Calculations on IrSnSb in F-43m with the RPA on formation and cohesion (on r2SCAN's orbitals) (remark: from white Sn) yield a RPA energy of formation ΔEf of -0.28 eV/atom.
Calculations on In2AlAs3 in Cmc21 with r2SCAN+rVV10 yield a bulk modulus of 65 GPa.
Calculations on the (11-2) surface of Ba3Nb2O7(O2) in Cm with r²SCAN yield a surface energy σ of 0.58 J/m^2.
Calculations on the (114) surface of LuIr2B2 in I4/mmm with PBEsol yield a surface energy σ of 2.16 J/m^2.
With r²SCAN, we obtain for ScMo2In2C2 in P63/mmc a cell volume per atom of 15.3 Å^3/atom.
Calculations on LaPd3Si2 in P6/mmm with r²SCAN yield a cell volume per atom of 17.8 Å^3/atom.
With r2SCAN+U, we obtain for Fe2RhBO6 in Pna21 a G of 93 GPa and an E-modulus of 244 GPa.
With HSE06, we obtain for Na2GaRhSe4 in P2/m a calculated smallest direct gap of 1.77 eV, a calculated band gap in the presence of spin-orbit coupling of 1.69 eV, a crystallographic density Dx of 5.04 g cm⁻³ and an energy relative to competing phases of 65 meV atom⁻¹.
With r2SCAN+rVV10, we obtain for the (2-1-12) surface of Tm4Y3P3S6 in P31m (against: TiO2) (remark: 4f levels left out) an IE (semilocal DFT) of 4.84 eV and a depth of the conduction band minimum below the vacuum level in semilocal DFT of 4.11 eV.
With r2SCAN+rVV10, we obtain for LiAl2O2N in Cmc21 an E_f of -2.54 eV/atom.
With G0W0 with spin-orbit coupling, we obtain for GaAl2Se3 in P-3 a calculated band gap of 2.58 eV.
Calculations on Zn8Ge6IrNbO24 in P-1 with r²SCAN (remark: or more) yield a largest principal effective mass of holes of 50 m₀.
Calculations on the (100) surface of Ag2CdSiSe2S2 in C2 with the study of adsorption in HSE06 (starting from r2SCAN's structures) yield a HSE06 adsorption energy of CO of -0.17 eV.
With G0W0@r2SCAN, we obtain for AlF4 in I41/amd a calculated direct–fundamental quasiparticle gap difference (G₀W₀, electron–hole interaction neglected) of 0.02 eV.
With r²SCAN, we obtain for Ti3W10C13 in R-3m a net magnetic moment μ of 0.00 μB per atom.
Calculations on the (110) surface of La2ZnSiN4 in I-4 with r²SCAN yield a surface energy σ of 0.91 J/m^2.
Calculations on the (011) surface of Rb4BaCaH8 in Pmna with r²SCAN yield a surface energy σ of 0.23 J/m^2.
Calculations on WTeS in Cm with HSE06 yield a calculated smallest direct gap of 1.49 eV and a calculated band gap in the presence of spin-orbit coupling of 1.23 eV.
Calculations on NiPd3 in P4/nmm with r²SCAN yield a net magnetic moment μ of 0.46 μB per atom.
With r²SCAN, we obtain for the (103) surface of ZnAl2GeAs4 in I-42m a surface energy σ of 0.87 J/m^2.
With DD-r2SCANH with spin-orbit coupling, we obtain for GaAlP12N22 in Pm a calculated band gap of 4.14 eV.
Calculations on Co2Ni5Si in P4/mmm (elements: metals) with r²SCAN yield a lowest formation energy of an AB + BA antisite defect pair of 0.15 eV.
With r2SCAN+rVV10, we obtain for the (201) surface of thorium oxysulfide (ThOS) in P213 a surface energy σ of 1.23 J/m^2.
Calculations on brannerite-type MgV2O6 in C2/m with r2SCAN+U+rVV10 yield an E_f of -2.53 eV/atom. In the lab, MgV2O6 (C2/m) shows a formation enthalpy of -2208.3 kJ/mol, or -2.5431 eV/atom (298 K).